First-principles data

bare, unpassivated (001) surface of the C54 polymorph of TiSi₂, surface Ti atom (bonded to 8 Si, and to N of the adsorbate; 0.1 Å above the adsorbate-free surface's top heavy atom; one of 2 alike) beside reacted SiH2(NHtBu)2 (split into C8H21N2Si (on Si and Ti) and H (on Si)), coverage 0.64 per nm²
functional: RPBE ΔSCF on r²SCAN+rVV10 geometries
remark: its lab check passed, but had no case like this; the thin slab distorts; the surface is metastable, as it has a lower form; its calibration, in a metal, may not carry over; other products may be lower
Ti 2p3/2 binding energy (referenced to the Fermi level, calibrated to one measured line): 454.06 eV

wurtzite AlN, V_Al-V_N associate, charge 0, atom: Al with 3 N at 1.80 to 1.82 Å, 2.3 Å from the defect
functional: HSE06 ΔSCF on r²SCAN geometries
remark: such values missed their lab check, which had only other elements
binding-energy shift of the Al 2p photoemission peak from its position in the defect-free material: 1.17 eV

Hf-doped rutile TiO₂ (1 Hf replacing Ti in 8 formula units), (110) film clamped to the lattice of MoO2, space group Cm
functional: r²SCAN+rVV10
remark: not checked against measurements; for one orientation of the dopants
mean Ti–X distance (X = bonded atom): 1.915 angstrom
shortest Ti bond length: 1.811 angstrom
effective coordination number (ECoN) of Ti: 5.4
maximum displacement of titanium atoms from their ideal sites: 0.30 angstrom
mean Hf–X distance (X = bonded atom): 2.043 angstrom
shortest Hf bond length: 2.017 angstrom

the gas-phase reaction Zr(MeCp)F3 → Zr(MeCp)F2 + F
functional: a collision-limit estimate on r²SCAN-D4//PBE0-D3(BJ)
remark: not checked against measurements
log10 of the upper limit to the high-pressure-limit rate constant (s⁻¹) at 200 °C: -51.8
log10 of the upper limit to the high-pressure-limit rate constant (s⁻¹) at 300 °C: -39.7
log10 of the upper limit to the high-pressure-limit rate constant (s⁻¹) at 400 °C: -31.3

gaseous Me2O, name: dimethyl ether
functional: ωB97M-V without VV10//ωB97X-D3(BJ)
electric dipole moment: 1.29 D
average static electronic dipole polarizability: 5.02 Å^3

clean iridium (111) surface, reaction BuSH → SBu* + H* (by S-H scission; BuSH = butanethiol), 1.02 nm² cell
functional: optB88-vdW//r²SCAN+rVV10
remark: not checked against measurements
energy of the adsorbed products relative to the separated reactants: -2.36 eV

SiHF₃* → SiHF₂* + F* step on ruthenium/silicon-terminated CsCl-type RuSi(110)
functional: harmonic transition-state theory on RPBE//rev-vdW-DF2
remark: the barrier may be too low, as DFT didn't follow the whole path; it probably has a faster way to split; DFT didn't follow the whole path
log10 of the reverse rate coefficient in s⁻¹ per surface site at 300 °C, for unit coverages of the reacting species: -1.2
log10 of the reactive sticking probability at 300 °C: -16.5

Ge-substituted ZrO₂ with the tetragonal P42/nmc structure and an Ge cation fraction of 6.25%, clamped to the polar phase's (001) plane at -1% biaxial strain, in its own lowest orientation, one quasi-random Zr30Ge2O64 cell
functional: r²SCAN+rVV10
Q_Bader(Ge), mean: 2.49 e
Q_Bader(Zr), mean: 2.69 e
Q_Bader(O), mean: -1.34 e

α-cristobalite SiO₂(101) surface with 4.9 single silanol groups per nm², ordered monolayer of the silanetriol C11H26O4Si (O-H* + R-Si(OH)3 → O-Si(OH)2R* + H2O, R = 11-hydroxyundecyl), 2.45 molecules per nm², 1 per cell
functional: rev-vdW-DF2
remark: this kind of calculation missed its lab check; the silanes aren't cross-linked
adlayer thickness from the outermost atom of the uncoated surface to that of the adsorbates, disregarding hydrogen: 8.3 angstrom

P-doped Σ3 (111)[11̄0] coherent twin grain boundary of fcc Rh, 1.33 solute atoms per nm²
functional: r2SCAN meta-GGA
remark: this method missed its lab check
ΔE_seg of the lowest-energy segregation site vs. the most stable bulk Rh site (negative = favourable): -0.07 eV

decomposition of surface-bound CH₃C(CH)O to surface-bound CH₃CCH and oxygen adatom on Mo(110)
functional: RPBE//rev-vdW-DF2
activation energy (E_a) relative to the adsorbed reactant state: 0.18 eV

Sn(NMe2)4 adsorbed on fluorinated monoclinic ZrO2(-111), with 18.0 F per nm², coverage 0.75 per nm², intact
functional: r²SCAN+rVV10
remark: the surface is metastable, as it has a lower form; a bond of the surface opens
E_def(surface): 2.17 eV
E_def(adsorbate): 0.82 eV
adsorbate-surface interaction energy E_int at the adsorbed geometry: -5.16 eV
nonlocal correlation contribution to the adsorption energy (dispersion): -0.48 eV

gas-phase IrHF₂ fragmenting into IrF₂ and atomic hydrogen
functional: B2GP-PLYP-D3(BJ)//ωB97X-D3(BJ)
remark: not checked against measurements
BDE at 0 K: 2.72 eV

an isolated pair of neutral H and Ir atoms, lowest electronic state found, head-on collision, by centre-of-mass energy
functional: scalar-relativistic CCSD(T)
remark: not checked against measurements; lacks spin-orbit coupling, which matters here
apsis of the collision at 1 eV: 1.101 angstrom
apsis of the collision at 3 eV: 1.041 angstrom
apsis of the collision at 10 eV: 0.913 angstrom
apsis of the collision at 30 eV: 0.745 angstrom
apsis of the collision at 100 eV: 0.543 angstrom

Ge (Fd3̄m, no. 227), CTB on (111), with 2×10²⁰ free electrons per cm³
functional: PBEsol on r²SCAN geometries
remark: not checked against measurements
fault energy per unit area: 32.1 mJ/m²

V_O defect in the interface region of a-Al₂O₃ on a-InGa₃Zn₂O₈, 1.6 Å into the amorphous InGa3Zn2O8 from interface 2, at a site bonded to 1 Ga + 2 Zn
functional: HSE06 hybrid DFT
remark: one site in one model; a metastable level; the glass itself may hold the carrier; this method missed its lab check
E(+1/0) − E_V, with E_V of amorphous InGa₃Zn₂O₈: 2.58 eV
conduction band minimum of amorphous InGa₃Zn₂O₈ minus the (+1/0) charge transition level: 0.28 eV
E(+1/0) − E_V, with E_V of amorphous Al₂O₃: 2.19 eV
conduction band minimum of amorphous Al₂O₃ minus the (+1/0) charge transition level: 3.24 eV